Calculated properties

[HSE06 on r2SCAN geometries] amorphous InGaZnO4 of low density (4.75 g/cm³), In atom (bonded to 5 O at 2.08 to 2.44 Å), defect-free, quenched sample 5 (remark: such values missed their lab check, which had only other elements; a learned potential made the glass): quadrupole coupling C_Q of ¹¹⁵In = -356 MHz